Calculated properties

With DFT (r2SCAN), we obtain for CuNi (space group No. 141) (using the AuCu cell parameters) a c-axis Drude plasma frequency of 5.615 eV, a bulk resistivity × MFP, directional mean of 10.34 10⁻¹⁶ Ω m², an in-plane ρλ product of 9.214 10⁻¹⁶ Ω m² and a ρλ product along [001] of 13.69 10⁻¹⁶ Ω m². Calculations on Zn2CuAg (space group No. 119) with DFT (r2SCAN) (remark: doubtful) yield a c-axis Drude plasma frequency of 6.997 eV. With DFT (r2SCAN), we obtain for ZnNiBa2As2 (space group No. 187) (remark: doubtful) a c-axis Drude plasma frequency of 1.561 eV. Calculations on CdZr2Au3 (space group P4/mmm) with DFT (PBEsol) (remark: doubtful) yield a c-axis Drude plasma frequency of 4.710 eV.